Computed values

When Zr₂CSn MAX phase (+1.5% biaxial (0001) strain at constant perpendicular cell length) is calculated with RPBE, the calculated band gap is 0.00 eV.
We ran r2SCAN on a sheet of GeSe (+2.25% uniaxial strain along a shortest lattice vector) and found that its electron affinity χ is 3.46 eV.
When Fe₂OF₃ (space group #31) is calculated with PBE (remark: not the ground state), the largest on-site spin moment is 3.972 μ_B.
When ZnSiN2 (space group P3m1) is calculated with PBEsol, the harmonic mean of the directional hole effective masses is 0.616 m₀, the Voigt–Reuss–Hill shear modulus is 94.31 GPa, the Young's modulus (Voigt–Reuss–Hill average) is 241.6 GPa, the elastic constant C11 is 319.4 GPa and the elastic constant C12 is 125.4 GPa.
When ScCd₃C (space group #221) is calculated with LDA (VWN), the density of electronic states g(E) within roughly 0.2 eV on either side of the Fermi level is 0.440 states/eV per atom.
We ran LDA on NbVSi4 (space group F222) (at 2.5 GPa) and found that its density of electronic states g(E) within roughly 0.2 eV on either side of the Fermi level is 0.419 states/eV per atom.
We ran LDA on CrNbN₂ (space group #166) and found that its cell volume per atom is 9.2 Å^3/atom.
We ran rVV10 on ordered Sc₀.₅Al₀.₅N (space group #166) and found that its calculated band gap is 0.88 eV.
When Hg2SSe (space group P-4m2) is calculated with r2SCAN, the cell volume per atom is 27.9 Å^3/atom.
We ran HSEsol on ordered Sc₀.₂₅Ga₀.₂₅Al₀.₅N (space group #8) and found that its calculated minimum vertical band gap is 4.340 eV.
We ran PBEsol on Hf2RuNi (space group P4/mmm) (-1% biaxial strain in the (001) plane) (remark: doubtful) and found that its energy relative to the unstrained structure is 2.959 meV per atom.
We ran LDA on AlSc3O6 (space group Cm) and found that its harmonic mean of the directional hole effective masses is 2.461 m₀.
When Ti3Ru5RhAl3 (space group P4mm) (+3% uniaxial strain along [100]) is calculated with PBE, the calculated band gap is 0.00 eV.
We ran PET-OMat-S (machine-learned potential) on PtCu (space group #123) (P = 3 GPa) and found that its lowest q = 0 optical phonon frequency ν_opt (minus sign if imaginary) is 163.6 cm⁻¹.
When Bi₂O₃ (space group #167) is calculated with PBE (remark: without LO-TO splitting), the maximum zone-center phonon frequency (no LO-TO splitting) is 497 cm⁻¹.
We ran HSE06@PBE on a sheet of GeSb2Se2Te2 and found that its calculated band gap is 0.86 eV.